tantalum nitride (TaN) [P-62m, No. 189], dissolved Fe, chemical potentials bounded by the elemental phases or spontaneous vacancy formation, competing compounds not considered by DFT (r2SCAN) (remark: this method missed its lab check; may not be converged with the cell's size; this route is in doubt) -> activation energy for Ta-vacancy-mediated diffusion at equilibrium under Ta-rich conditions, referenced to the most stable site 6.66 eV, N-rich equilibrium activation enthalpy of diffusion via V_Ta, with its most stable site as the zero of energy 3.96 eV